Computed values

## interstitial B at the metastable form of the coincidence interface of IrAl(110) with O-terminated α-quartz SiO2(0001), one solute atom per 1.27 nm², matched at 10:6 surface cells, rotated by 0°, SiO2 strained by 1.4% and -0.6%
r²SCAN results
remark: not checked against measurements; an idealized interface, with no sites tried inside the SiO2; the partner has distorted; the clean interface may be only metastable; the host has moments that may be an artifact; the conductor would break within itself first; the fracture surfaces are metastable; the bare oxygen-rich face may have a lower form
free-surface segregation energy (interstitial, bulk IrAl reference, solute on the IrAl fracture face, negative = binding): -5.51 eV